Ga4As2BiP (#82), +1.6% biaxial strain in (110), no Poisson relaxation
functional: GFN1-xTB (tight binding)
lowest q = 0 optical phonon frequency ν_opt (minus sign if imaginary): 50.32 cm^-1

orthorhombic tridymite (silicon(IV) oxide) (#20), +2% biaxial strain in (100), no Poisson relaxation
functional: DFT-HSE06
mean NN distance: 1.609 Å
shortest Si nearest-neighbour distance: 1.607 Å
d_max from Si to its first coordination shell: 1.614 Å

Na2AcYS4 (#10)
functional: PET-MAD-S 1.6 (machine-learned potential)
volume per atom: 25 Å^3/atom

CdZn3SeTe3 (#160), under 2 GPa pressure
functional: DFT-r2SCAN
static relative permittivity: 10

Mo2IrCu (#69)
functional: MACE-MPA-0 (machine-learned potential)
highest Gamma-point phonon wavenumber of the calculated cell: 232.1 cm^-1

CdSiSb2 (#122)
functional: DFT-PBEsol
volume per atom: 30 Å^3/atom

RbCdSbBr3Cl3 (#1)
functional: PET-OMAD-S (machine-learned potential)
lowest q = 0 optical phonon frequency ν_opt (minus sign if imaginary): 21.78 cm^-1

AgSnSb (#46)
functional: optB88-vdW
remark: doubtful: the k-mesh, or the interpolation on it, may be too coarse
D(E) averaged from about 0.4 eV below to about 0.4 eV above EF: 0.435 states/eV per atom

Lu2HfO5 (#63)
functional: PET-MAD-S 1.6 (machine-learned potential)
compression modulus: 149 GPa

potassium aurate(III) (#63)
functional: DSH
theoretical lowest direct band-gap energy E_dir: 5.769 eV

vanadium diboride (#166), uniaxially strained by +1.6% along [0001], zero transverse strain
functional: WC
D(E) averaged from about 0.2 eV below to about 0.2 eV above EF: 0.208 states/eV per atom

Cd2ScGe (#123), constrained to the Mg2ScGe lattice
functional: DFT-r2SCAN
remark: doubtful
mean Fermi speed: 8.101 10⁵ m/s